Simulation summary

Formula, System, Functional, Remark, Result
amorphous InGaZnO4 of low density (5.24 g/cm³), "O atom (bonded to 2 Ga and 1 Zn; 3.92 Å from the defect) at interstitial H (charge -1; as H on metal; nearest metals Zn at 1.7 Å, Zn at 1.8 Å, Zn at 3.5 Å, Ga at 3.6 Å and In at 3.7 Å)", r2SCAN meta-GGA, "not checked against measurements; a learned potential made the glass; usually not the lowest form at this charge; includes a lasting rearrangement of the glass; without the cell's charged background, about 0.2 eV higher per unit of positive charge; with the core hole its sign may differ", "O 1s BE shift (initial state only) vs. mean O BE of the defect-free film 0.08 eV; initial-state contribution to the O 1s binding energy shift, referenced to the same atom with no defect present -0.14 eV"
amorphous SiO2 bearing 4.1 silicon-bound CH3 groups per square nanometer, "surface C atom (bonded to 3 H, and to C of the adsorbate; 1.7 Å below the adsorbate-free surface's top heavy atom) beside reacted butanal (turned into C5H11O (with CH3 from the slab, on Si)), at a coverage of 0.69/nm²", r²SCAN ΔSCF on r²SCAN+rVV10 geometries, "its lab check passed, but had no case like this; one small patch, and a learned potential made the glass; other products may be lower", binding energy E_b of the carbon 1s level with respect to the vacuum level of the surface without adsorbates (calibrated to one measured line) 289.20 eV
pristine monoclinic HfO2(-111), "surface Hf atom (bonded to 6 O, and to Xe of the adsorbate; 1.2 Å below the adsorbate-free surface's top heavy atom) beside reacted XeF2 (split into Xe (on Hf) and 2 × F (on Hf)), at a coverage of 0.76/nm²", HSE06 ΔSCF on r²SCAN+rVV10 geometries, "its lab check passed, but had no case like this; other products may be lower; less sure for a transition metal in a compound", ΔE_B(Hf 4f7/2) relative to the substrate line 0.23 eV
Ru(CO)2 adsorbed on Ru(0001), -, r²SCAN+rVV10//rev-vdW-DF2, the same calculation in rev-vdW-DF2 missed its lab check, "energy of formation from Ru(s), CH4(g), H2O(g) and H2(g) 3.03 eV"
reaction MoCp(CO)2(NO)* → Mo(CO)2(NO)* + (Cp)* on Mo(110), -, rev-vdW-DF2, it probably has a faster way to split; DFT didn't follow the whole path, "length of the breaking Mo-C bond in the transition state 2.32 Å; magnitude of the TS imaginary frequency with the slab atoms held fixed 48 cm^-1; net adsorbate charge at the transition state from Bader analysis -2.87 e; ZPE correction to E_a,fwd -0.12 eV"
amorphous Al2O3 bearing 7.2 fluorine atoms per square nanometer, -, PBEsol ΔSCF on r²SCAN+rVV10 geometries, "its lab check passed, but had no case like this; one small patch, and a learned potential made the glass; the surface is metastable, as it has a lower form", "oxygen 1s ionisation energy (interior line, approx. 5 Å below the surface, relative to vacuum, calibrated against a single measured line) 537.74 eV"